crystal, symmetry, case, method, remark, result
monoclinic HfO2, P21/c, "Pd on Hf's site, charge +2, spin 1, about C1 symmetry, nucleus: O with 1 Pd at 2.00 Å and 2 Hf at 2.29 to 2.39 Å, with the most spin", r2SCAN on HSE06 geometries, in a test radical the isotropic part was over 25% off the all-electron value, ¹⁷O A_iso -47.9 MHz; electron–nuclear dipolar coupling constant T for ¹⁷O (A∥ = A_iso + 2T) -51.3 MHz
reaction Rh(hfac)(CO)2* → Rh(CO)2* + hfac* on Rh(211) precovered with 1.1 hfac per nm², -, "1.78 nm² cell, hfac: hexafluoroacetylacetonate", RPBE//rev-vdW-DF2, DFT didn't follow the whole path, energy of the activated complex relative to the reactant in the gas phase 1.08 eV
F-terminated α-quartz SiO2(0001) (9.7 F/nm²), -, "etch step (*O)SiF3 + CF4(g) → *OCF3 + SiF4(g) (CF4 breaking the last Si-O back bond; once the site has reacted with 1 HF), 1.44 nm² cell", transition-state theory on RPBE//r2SCAN+rVV10, r2SCAN+rVV10 missed its lab check on barriers, common logarithm of the rate in s⁻¹ per empty site for crossing the barrier from the gas at 1 Torr and 25 °C -94.1; common logarithm of the rate in s⁻¹ per empty site for crossing the barrier from the gas at 1 Torr and 250 °C -53.4; common logarithm of the rate in s⁻¹ per empty site for crossing the barrier from the gas at 1 Torr and 600 °C -31.6
the reaction MoOCl4* → MoCl4* + O* on Mo(321) precovered with 7.2 Cl per nm², -, 1.11 nm² cell, optB88-vdW//rev-vdW-DF2, "the same calculation in rev-vdW-DF2 missed its lab check on clean surfaces' barriers; the layer rearranges into a higher form than its reference, and a lower one may exist; the clean surface's value is doubtful; further bonds break past the saddle", "change in apparent activation energy relative to the clean surface, both measured from the gas phase 4.02 eV"
ferroelectric NbLiO3, -, In-on-Li substitution (In_{Li}), DD-RSH-CAM, -, (2+/+) defect level below the bottom of the conduction band 1.06 eV
bilayer of a-Al2O3 on top of a-SiO2, -, Al atom (bonded to 3 O at 1.68 to 1.79 Å and 1 H at 1.69 Å; bonded to the added H; 1.2 Å into the amorphous Al2O3 from the interface) at an O vacancy with added H (charge +1; 1.1 Å into the amorphous Al2O3 from the interface) in a stack, PBEsol ΔSCF on HSE06 geometries, atoms' shifts narrowly missed their lab check; one small model of the interface; the frozen core made Al's shifts 12% off in test molecules, "Al 2p core-level shift with respect to the mean binding energy in the interior of a-Al2O3 without the defect 0.79 eV; aluminum 2p chemical shift excluding final-state screening, referred to the average photoemission line inside the amorphous Al2O3 film without the defect 0.84 eV; ΔBE(Al 2p), final-state component, w.r.t. avg. BE inside defect-free a-Al2O3 -0.05 eV"
gas-phase dissociative ionization e⁻ + MgCp(SiMe3) → Mg(SiMe3) + Cp⁺ + 2 e⁻, -, -, PBE0-D3(BJ)//ωB97X-D3(BJ), not checked against measurements, "Eth (thermochemical, 0 K) 11.73 eV"
amorphous oxide with a metal composition of In:Ga:Zn = 2:1:1, -, "O atom (bonded to 1 In, 1 Ga and 1 Zn; 3.45 Å from the defect) at interstitial H (charge -1; as a hydroxyl; nearest metals Zn at 2.6 Å, In at 2.7 Å, In at 3.0 Å, In at 3.1 Å and In at 3.1 Å)", HSE06 on r2SCAN geometries, "such values missed their lab check; a learned potential made the glass; metals trap two of the electrons, and in HSE06 such forms are almost never as stable as charge +1; includes a lasting rearrangement of the glass", C_Q(¹⁷O) 5.65 MHz
(CH3)2NNH2 adsorbed on NH-precovered Ir(111) with 7.8 NH per nm², -, 1.03 nm² cell, rev-vdW-DF2, this method missed its lab check on clean surfaces; the layer has a lower arrangement that the search missed; it binds differently on the clean surface, "E_ads − E_ads(clean surface), positive if weaker 1.08 eV"
CH3CH2O(ads) on Ru(0001) at a preadsorbed hfac coverage of 1.3 nm⁻², -, "1.59 nm² cell, hfac: hexafluoroacetylacetonate", r2SCAN+rVV10//rev-vdW-DF2, the same calculation in rev-vdW-DF2 missed its lab check on clean surfaces; the clean surface's cell may differ in width, "E_ads − E_ads(clean surface), positive if weaker -0.16 eV"
"shorted FeCAP made of (001)-oriented Pca21 Hf0.5Zr0.5O2 and (100)-oriented, oxygen-terminated IrO2 electrodes", -, "8 cation planes thick, ordered alloy, rutile IrO2 strained to fit the film, abrupt single-domain model, polarization counted from cubic fluorite, with 1/2 O added and 1/2 H added for each outermost cation at its top interface, polarized away from the top interface, at the interface that the polarization points away from", r2SCAN+rVV10, not checked against measurements; the film reconstructed here, number of contacts per unit area between film O and electrode Ir atoms 7.6 per nm²; shortest distance from a film oxygen atom to an electrode iridium atom 1.95 angstrom; average contact length d_avg from oxygen in the film to iridium in the electrode 1.99 angstrom; number of contacts per unit area between film Hf and electrode O atoms 3.8 per nm²; shortest distance from a film hafnium atom to an electrode oxygen atom 2.18 angstrom; average contact length d_avg from hafnium in the film to oxygen in the electrode 2.45 angstrom
(2×1) oxygen-covered W(110) surface at half-monolayer coverage in threefold sites, -, "reaction InMe3 → InMe2* + Me* (dissociative adsorption), 1.13 nm² cell", transition-state theory on RPBE//r2SCAN+rVV10, r2SCAN+rVV10 missed its lab check on barriers; a barrierless path may exist, "lg(r/s⁻¹) per free surface site, gas → TS, 1 Torr, 400 °C -4.5"